At the DFT (r2SCAN) level, PaCe3Li3S8 (space group R-3m, #166) shows a conduction-band effective mass of 2.40 m_0.

According to r2SCAN+rVV10, Be2HgRb2Br6 (space group P-1, #2) has a conduction-band effective mass of 2.10 m_0.

According to DFT (r2SCAN), scheelite NbLuO4 (space group I41/a, #88) has a conduction-band effective mass of 3.10 m_0.

According to DFT (r2SCAN), Fr2Al2As2O7 (space group Imm2) has a conduction-band effective mass of 0.88 m_0.

At the DFT (r2SCAN) level, RbNTeO3F4 (space group P-1, #2) shows a conduction-band effective mass of 17.00 m_0.

At the DFT (r2SCAN) level, Li5TaO5 (space group C2/m) shows a conduction-band effective mass of 1.20 m_0.

According to DFT (r2SCAN), Sr6YRhB6O18 (space group R-3, #148) has a conduction-band effective mass of 9.40 m_0.

At the r2SCAN+rVV10 level, C6H5N3O (space group P21/c) shows a conduction-band effective mass of 2.50 m_0.

At the DFT (r2SCAN) level, Rb2MgZn2S4 (space group C2/m) shows a conduction-band effective mass of 0.29 m_0.

At the r2SCAN+rVV10 level, CuLaBaTe3 (space group Cmcm, #63) shows a conduction-band effective mass of 0.56 m_0.

At the r2SCAN+U level, Sr4MnF10 (space group I4/m) shows a conduction-band effective mass of 0.56 m_0.

According to r2SCAN+rVV10, CdAgTeBr (space group R3m, #160) has a conduction-band effective mass of 0.16 m_0.

According to r2SCAN+rVV10, AgBaAs (space group P63/mmc, #194) has a conduction-band effective mass of 0.12 m_0.

According to r2SCAN+U, SrMn2F6 (space group C2/m) has a conduction-band effective mass of 0.59 m_0.

At the DFT (r2SCAN) level, Cs5TlF6 (space group C2/m) shows a conduction-band effective mass of 1.90 m_0.

According to r2SCAN+rVV10, TiNbO5H (space group Pnma, #62) has a conduction-band effective mass of 2.00 m_0.

According to r2SCAN+rVV10, ordered W0.25Mo0.75SeS (space group P-6m2, #187) has a conduction-band effective mass of 0.64 m_0.

At the DFT (r2SCAN) level, Ag4TeSe2 (space group P1, #1) shows a conduction-band effective mass of 0.24 m_0.

At the DFT (r2SCAN) level, Mg4B6O12Se (space group I-43m, #217) shows a conduction-band effective mass of 0.48 m_0.

At the DFT (r2SCAN) level, ThFr2O3 (space group C2/m, #12) shows a conduction-band effective mass of 0.37 m_0.

At the r2SCAN+U level, CrAm2SbO7 (space group Imma) shows a conduction-band effective mass of 4.20 m_0.

At the DFT (r2SCAN) level, ZnSeO4 (space group Pnma) shows a conduction-band effective mass of 0.44 m_0.

At the DFT (r2SCAN) level, InAg2AsS4 (space group P1, #1) shows a conduction-band effective mass of 0.83 m_0.

According to r2SCAN+rVV10, Rb3BrF2 (space group Immm, #71) has a conduction-band effective mass of 0.46 m_0.

According to r2SCAN+rVV10, Tl4OF2 (space group I-42m, #121) has a conduction-band effective mass of 0.28 m_0.

According to DFT (r2SCAN), BaLa2TeO8 (space group P-1, #2) has a conduction-band effective mass of 0.73 m_0.

According to DFT (r2SCAN), Cu2GaAlSe2S2 (space group C2) has a conduction-band effective mass of 0.19 m_0.

At the r2SCAN+rVV10 level, Na2(NH3)3BC3N3 (space group Cmc21, #36) shows a conduction-band effective mass of 2.50 m_0.

At the DFT (r2SCAN) level, Na2PuO4 (space group Pbam) shows a conduction-band effective mass of 3.20 m_0.

At the DFT (r2SCAN) level, MoPa2O6 (space group I4/mmm, #139) shows a conduction-band effective mass of 1.40 m_0.

According to DFT (r2SCAN), Sb3PoO9 (space group Cmcm, #63) has a conduction-band effective mass of 3.40 m_0.

At the r2SCAN+rVV10 level, C8H7N3O3 (space group Cc) shows a conduction-band effective mass of 13.00 m_0.